Computed values

LaAuO2 (R-3m) was studied in HSE06, of the electrons alone, at long wavelengths, where its birefringence magnitude equals 0.028 and its refractive index equals 2.092.
Within r2SCAN, CuVF6 (P-1) (remark: without scattering by spins) is found to have an a-axis lattice thermal conductivity at 300 K (r2SCAN, phonon BTE) of 4.15 W/(m K), a lattice thermal conductivity along the b axis at 300 K (BTE, r2SCAN) of 3.18 W/(m K), a c-axis lattice thermal conductivity at 300 K from the Boltzmann transport equation with r2SCAN of 6.10 W/(m K), a mean κ_lat at 300 K with no phonon–isotope scattering (r2SCAN phonon BTE) of 4.11 W/(m K) and a κL along the highest-κ direction at 300 K (r2SCAN, BTE) of 6.11 W/(m K).
Within HSE06, aluminum antimonide (F-43m, #216) is found to have a calculated electronic band gap of 1.77 eV. When it is measured, the band gap is 1.62 eV (zincblende).
NbCuGe (Pnma, #62) was studied in r2SCAN, where its ρ equals 8.61 g cm⁻³, its decomposition energy (negative if stable) equals 15 meV/atom, its E_coh per atom equals 5.06 eV per atom and its DOS(EF) equals 0.10 per eV per atom.